[DD-r²SCAN] wurtzite ZnO [P63mc], Na on Zn's site next to interstitial H, in its lowest form at each charge (remark: not checked against measurements): defect relaxation volume for q = 0 = 8.9 Å³, dE_f/dε for biaxial strain in the (001) plane, tension positive, q = 0 = -89 meV/%, strain sensitivity of the defect formation energy under [100] uniaxial tensile stress, signed minimum over orientations (q = 0) = -31 meV/%, strain derivative of the defect formation energy for uniaxial stress along [100] (tensile strain positive), charge state 0, maximum over defect orientations = -21 meV/%
[ωB97M-V//r²SCAN+rVV10] amorphous SiO2 surface with an OH density of 4.1 nm⁻², reaction O-H* + Ru(cymene)(chd) → O-Ru(chd)(cymene·H)* (Ru(cymene)(chd) = (1,3-cyclohexadiene)(p-cymene)ruthenium) at a full inhibitor layer of (dimethylamino)trimethylsilane (bound by SiMe3(NMe2) + H* → SiC3H9* + C2H7N; 2.8 per nm²), A = 1.45 nm² per cell (remark: not checked against measurements; from a constrained structure, not a true saddle; includes a rearrangement of the surface; one patch of a glass that a learned potential made; the slab has a lower form): ΔE‡ relative to the separated reactants = 4.11 eV, activation energy from the adsorbed state = 4.98 eV, change in transition-state energy due to the inhibitor (inhibited − uninhibited, most favorable site on each) = 3.58 eV
[DFT-r2SCAN] amorphous In-Zn oxide (In:Zn = 1:2), O atom (bonded to 1 In and 3 Zn; 3.44 Å from the defect) at an O vacancy (charge +2; the missing O was bonded to 4 In; nearest metals In at 2.1 Å, In at 2.2 Å, In at 2.4 Å, In at 2.8 Å and Zn at 3.0 Å) (remark: not checked against measurements; a learned potential made the glass; includes a lasting rearrangement of the glass; without the cell's charged background, about 0.2 eV higher per unit of positive charge; with the core hole its sign may differ): ΔE_B(O 1s, initial state) with respect to the pristine-film O average = -0.27 eV, initial-state ΔBE(O 1s) vs. the same atom without the defect = 0.06 eV
[DFT-HSE06] rutile germanium dioxide, point defect Si_Ge: d_min(Si–O), q = 0 = 1.79 Å, displacement of Si from the lattice site in charge state 0 = 0.00 Å
[r²SCAN+rVV10] a-MoO3 with 4.1 OH/nm² (Mo native oxide model), inhibitor layer of butanal (bound by butanal → C4H8O*), inhibitor coverage 0.7 nm⁻² (molecules), 1.46 nm² cell (remark: one patch of a glass that a learned potential made; some protons have moved; this layer may not form): average carbon–oxygen distance for the bonds that attach the adsorbate to the surface = 1.47 Å, average total Bader charge of the largest chemisorbed fragment of a molecule = 0.69 e, change in the surface-normal dipole moment per cell compared with the uninhibited surface, positive if its positive end is on the vacuum side = 0.39 e Å
[r²SCAN-D4//PBE0-D3(BJ)] gas-phase reaction Co(tBu-dad)2 → Co(tBu-dad) + tBu-dad, tBu-dad: 1,4-di-tert-butyl-1,4-diazabutadiene (remark: not checked against measurements; a ground state's spin is unsure): BDE_298 = 351.1 kJ/mol
[r²SCAN-D4//ωB97X-D3(BJ)] gas-phase ion-pair formation e⁻ + Me2S2 → CH3SSCH2⁺ (rearranged) + H⁻ + e⁻, parent molecule: dimethyl disulfide (remark: not checked against measurements): thermochemical threshold at 0 K = 10.06 eV
[HISS] O-deficient site (V_O) with added N close to the a-HfO2/a-InGa3Zn2O8 interface, d_int = 6.3 Å (in a-InGa3Zn2O8, from interface #1) (remark: one site in one model; the same calculation in HSE06 missed its lab check): defect level (+1/0) above E_V of a-InGa3Zn2O8 = 2.01 eV, defect level (0/-1) above E_V of a-InGa3Zn2O8 = 2.33 eV